First-principles data

- O_i in a-In-Ga-O (In:Ga = 1:5), site where the 0 charge state forms a peroxide anion, each O coordinated to two Ga, at 1.97 and 2.01 Å for one O and 1.92 and 2.02 Å for the other: HSE (remark: a learned potential made the glass; not checked against measurements, and a related check on crystals missed; the RPA puts such levels lower in energy; one site in one model; includes a lasting rearrangement of the glass) (0/2−) charge transition level below the CBM 1.46 eV
- an O vacancy holding one H in amorphous In-Si oxide (In:Si = 5:1), mean over sites: HISS (remark: a learned potential made the glass; not checked against measurements; some of its traps are shallow in r2SCAN, and may ionise in a larger cell; leaves out sites that trap nothing; at some sites another trap is over 1 eV lower) (+/−) charge transition level below the CBM -0.70 eV, thermodynamic transition level ε(+1/-1) measured downwards from the CBM, after any downhill hop in each charge state -0.84 eV
- N_O defect in a-In-Zn-O (In/Zn = 5/1), averaged over sites: HSE06 (relaxed in HSE06) (remark: a learned potential made the glass; not checked against measurements, and a related check on crystals missed) donor ionization energy (+/0) 0.09 eV, (0/−) charge transition level below the CBM 0.27 eV
- O_i in low-density a-InGaZnO₄ (ρ = 5.53 g/cm³), at a site where it rests at charge 0 as a peroxide ion, with O bonded to Ga at 1.86 Å, and O bonded to Zn at 2.12 Å, Zn at 2.14 Å, In at 2.22 Å: HSE (remark: a learned potential made the glass; not checked against measurements, and a related check on crystals missed; a single hole may be bound too weakly; one site in one model) (0/−) charge transition level below the CBM 0.76 eV, acceptor ionization energy (0/−) 1.85 eV
- interstitial H in amorphous In-Sn-Zn-O with an In:Sn:Zn atomic ratio of 1:1:1, 150-atom cell, configuration 1: HISS (remark: a learned potential made the glass; not checked against measurements) +1/-1 charge-state transition level measured downward from the CBM (each charge at its preferred site, non-hydride configurations excluded at -1) -0.95 eV, (+1/-1) charge transition level below the conduction band minimum, between the most stable site of each charge state -0.75 eV
- chlorine-on-oxygen substitutional defect in Ga₂O₃ (amorphous), at an O site with original Ga–O bond lengths of 1.86, 1.86 and 1.89 Å: HSE (remark: a learned potential made the glass; not checked against measurements; one site in one model; one of its charges may have a lower form; may include the glass's own relaxation; includes a lasting rearrangement of the glass) (+/−) charge transition level below the CBM -0.19 eV
- self-trapped holes (a peroxide at charge +2) in amorphous Ga-Zn oxide (Ga:Zn = 1:5), on atoms within a few Å of an O site at the VBM, initial bond lengths O–Ga 1.89 Å and O–Zn 2.02, 2.08, 2.16 Å: DD-PBE0 (remark: a learned potential made the glass; not checked against measurements, and a related check on crystals missed; a single hole may be bound too weakly; one site in one model; includes a lasting rearrangement of the glass; a lower form of another sort isn't counted) (2+/+) charge transition level below the CBM 1.01 eV, donor ionization energy (+/0) 2.87 eV, (2+/+) charge transition level above the VBM 2.62 eV, (+/0) charge transition level above the VBM 0.76 eV
- H_i in a-In-W-O (In:W = 5:1), sample average: HSE06 (relaxed in HSE06) (remark: a learned potential made the glass; not checked against measurements; the RPA puts such levels lower in energy; single trapped electrons weren't searched, and may be lower in hybrids) +1/-1 charge-state transition level measured downward from the CBM (each charge at its preferred site, non-hydride configurations excluded at -1) -0.64 eV, (+1/-1) charge transition level below the conduction band minimum, between the most stable site of each charge state -0.20 eV
- Cl_O in amorphous In-Ga-Zn-O (In:Ga:Zn = 4:2:3), O position, pre-defect bond distances (Å): 1.82 (Ga), 1.97 (Zn), 2.02 (Zn), 2.26 (In): DD-PBE0 (remark: a learned potential made the glass; not checked against measurements; one site in one model; one of its charges may have a lower form; includes a lasting rearrangement of the glass) (+/−) charge transition level below the CBM -0.51 eV
- H_i in a-In-Ti-O (In:Ti = 5:1), 155-atom cell, configuration 6: r²SCAN (remark: a learned potential made the glass; not checked against measurements; the RPA puts such levels lower in energy) +1/-1 charge-state transition level measured downward from the CBM (each charge at its preferred site, non-hydride configurations excluded at -1) -1.11 eV, (+1/-1) charge transition level below the conduction band minimum, between the most stable site of each charge state -0.68 eV
- interstitial H in amorphous In-Ga-Sn-O with an In:Ga:Sn atomic ratio of 4:1:1, averaged over sites: r²SCAN (remark: a learned potential made the glass; not checked against measurements; the RPA puts such levels lower in energy; some of its traps are shallow in r2SCAN, and may ionise in a larger cell) (+/−) charge transition level below the CBM -1.19 eV, thermodynamic transition level ε(+1/-1) measured downwards from the CBM, after any downhill hop in each charge state -1.18 eV
- F_O in amorphous In-Ga-Zn-O (In:Ga:Zn = 5:1:6), original O-site coordination: 1 Ga + 3 Zn at 1.87, 2.02, 2.10 and 2.14 Å, respectively: HISS (remark: a learned potential made the glass; not checked against measurements; one site in one model; one of its charges may have a lower form; may include the glass's own relaxation; includes a lasting rearrangement of the glass) (+/−) charge transition level below the CBM -0.68 eV
- zirconium oxide (ZrO₂) in No. 137, Si substituting for Zr: DD-RSH-CAM (remark: the carriers may be the host's own) (0/2−) charge transition level below the CBM 0.54 eV
- F on O's site in amorphous Ga-Zn oxide (Ga:Zn = 5:1), at an O site originally bonded to Ga at 1.81 Å, Ga at 1.92 Å, Zn at 2.02 Å: HSE06 (relaxed in HSE06) (remark: a learned potential made the glass; not checked against measurements; one site in one model; the ion has left its site, so it's more like an interstitial near a neutral vacancy) (+/−) charge transition level below the CBM -0.35 eV
- B-Nb₂O₅ in No. 15, B in an interstitial position: HSE (remark: a lower state may be missing; the host's gap is unsure; this method missed its lab check) (3+/2+) charge transition level below the CBM 0.67 eV, (2+/+) charge transition level below the CBM 0.30 eV
- ferroelectric LiNbO₃, Ta in an interstitial position: HSE (remark: a lower state may be missing; spin-orbit coupling matters here, and is left out; less sure for a partly filled d or f shell; a charge may not be stable; the host's gap is unsure; the guest may have taken a host atom's site; this method missed its lab check) (4+/3+) charge transition level below the CBM 0.79 eV
- interstitial O in amorphous In-Ga-Zn-O with an In:Ga:Zn atomic ratio of 3:1:1, at a site where it relaxes in charge state 0 to a peroxide ion, with O–In bonds of 2.26, 2.29 and 2.31 Å on one O and 2.27 and 2.28 Å on the other: HSE (remark: a learned potential made the glass; not checked against measurements, and a related check on crystals missed; the RPA puts such levels lower in energy; one site in one model; includes a lasting rearrangement of the glass) (0/2−) charge transition level below the CBM 0.22 eV
- self-trapped holes (a peroxide at charge +2) in amorphous In-Ga-Zn oxide (In:Ga:Zn = 5:1:3), on atoms within a few Å of an O site at the VBM, initial bond lengths O–Zn 1.89 Å and O–In 2.07, 2.24, 2.24 Å: r²SCAN (remark: a learned potential made the glass; not checked against measurements, and a related check on crystals missed; a single hole may be bound too weakly; one site in one model; the holes would rather be in the valence band) (2+/+) charge transition level below the CBM 1.22 eV, (2+/+) charge transition level above the VBM -0.36 eV
- LiNbO3-type LiTaO₃, B substituting for Li: HSE (remark: the host's gap is unsure) (2+/0) charge transition level below the CBM 0.46 eV
- Cl on N's site beside Cl on N's site in free-standing monolayer h-BN: HSE (remark: the conduction band edge is a weakly bound state; such values missed their lab check) donor ionization energy (+/0) 5.75 eV
- Cl_O defect in a-Ga-Zn-O (Ga/Zn = 2/1), where the removed O had bonds to Ga (1.94 and 2.13 Å) and Zn (1.97 and 1.98 Å): r²SCAN (remark: a learned potential made the glass; not checked against measurements; one site in one model) (+/−) charge transition level below the CBM -0.47 eV
- interstitial H in amorphous In-Ga-Mg-O with an In:Ga:Mg atomic ratio of 1:1:1, averaged over sites: HSE (remark: a learned potential made the glass; not checked against measurements; the RPA puts such levels lower in energy; some of its traps are shallow in r2SCAN, and may ionise in a larger cell) (+/−) charge transition level below the CBM -0.27 eV, thermodynamic transition level ε(+1/-1) measured downwards from the CBM, after any downhill hop in each charge state -0.31 eV
- H_i in a-In-Sn-O (In:Sn = 9:1), 153-atom cell, configuration 1: HSE06 (relaxed in HSE06) (remark: a learned potential made the glass; not checked against measurements; the RPA puts such levels lower in energy) +1/-1 charge-state transition level measured downward from the CBM (each charge at its preferred site, non-hydride configurations excluded at -1) -1.58 eV, (+1/-1) charge transition level below the conduction band minimum, between the most stable site of each charge state -1.19 eV
- O_i in a-In-Zn-O (In:Zn = 1:3), at a site where it rests at charge 0 as a peroxide ion, with O bonded to Zn at 1.94 Å, Zn at 2.09 Å, In at 2.42 Å, and O bonded to Zn at 2.01 Å, In at 2.16 Å, Zn at 2.50 Å: r²SCAN (remark: a learned potential made the glass; not checked against measurements, and a related check on crystals missed; a single hole may be bound too weakly; one site in one model) (−/2−) charge transition level below the CBM 0.35 eV, (−/2−) charge transition level above the VBM 0.52 eV
- trigonal Te in P3121, As on Te's site: HSE06 + a hydrogenic model with r²SCAN's band mass (remark: an unsure finite-size correction; spin-orbit coupling matters here, and is left out; this method missed its lab check) (0/−) charge transition level below the CBM 0.61 eV
- Cl_O in amorphous In-Ga-Zn-O (In:Ga:Zn = 1:3:6), on a host O site, original nearest neighbours Ga (1.82 Å), Ga (1.83 Å) and Zn (1.98 Å): HSE06 (relaxed in HSE06) (remark: a learned potential made the glass; not checked against measurements; one site in one model; one of its charges may have a lower form; the ion has left its site, so it's more like an interstitial near a neutral vacancy; includes a lasting rearrangement of the glass) (+/−) charge transition level below the CBM -0.02 eV
- amorphous In₂O₃ with an O vacancy, 180-atom cell, configuration 2: DD-PBE0 (remark: a learned potential made the glass; not checked against measurements) (+2/0) charge transition level below the conduction band minimum, between the most stable site of each charge state -0.50 eV
- H_i in amorphous SnO₂, 156-atom cell, configuration 6: r²SCAN (remark: a learned potential made the glass; not checked against measurements; the RPA puts such levels lower in energy) +1/-1 charge-state transition level measured downward from the CBM (each charge at its preferred site, non-hydride configurations excluded at -1) -1.35 eV, (+1/-1) charge transition level below the conduction band minimum, between the most stable site of each charge state -0.70 eV
- F_O defect in a-In-Ga-O (In/Ga = 1/1), mean across 3 sites, local environment of the replaced O: 2 × In + 1 × Ga: HSE (remark: a learned potential made the glass; not checked against measurements; some sites trap no further electrons; some of its traps are shallow in r2SCAN, and may ionise in a larger cell) (+/−) charge transition level below the CBM -0.66 eV
- H_i in a-In-Nb-O (In:Nb = 5:1), averaged over sites: HSE06 (relaxed in HSE06) (remark: a learned potential made the glass; not checked against measurements; the RPA puts such levels lower in energy; single trapped electrons weren't searched, and may be lower in hybrids) E_CBM − ε(+1/-1) (hydride only for q = -1) -0.77 eV
- an interstitial O2 molecule in amorphous In-Ga-Zn oxide (In:Ga:Zn = 2:1:3), at a site beside a void where it rests at charge 0 as a triplet O2 molecule, with O bonded to Zn at 2.36 Å, Zn at 2.43 Å, and O bonded to Zn at 2.20 Å: DD-PBE0 (remark: a learned potential made the glass; not checked against measurements, and a related check on crystals missed; one site in one model; includes a lasting rearrangement of the glass) (−/2−) charge transition level below the CBM 1.44 eV
- ordered Ge₀.₂₅Si₀.₇₅ in No. 115, Ir substituting for Ge, ordered phase of the alloy: DD-RSH-CAM (remark: spin-orbit coupling matters here, and is left out; less sure for a partly filled d or f shell; this method missed its lab check) (0/−) charge transition level below the CBM 0.12 eV